PBE gives AuGaTe2 (P4/nmm, No. 129) (+3% (001) biaxial strain) an electronic density of states near the Fermi level (within about 0.2 eV) of 0.464 states/eV per atom and a mean biaxial stress (tension positive) of 3.375 GPa. PBE predicts that Ti4Co5Pt (P4/mmm, No. 123) ((001) plane strained biaxially by +3%, remaining dimensions unchanged) (remark: doubtful) has a total energy per atom referenced to zero strain of 27.25 meV/atom.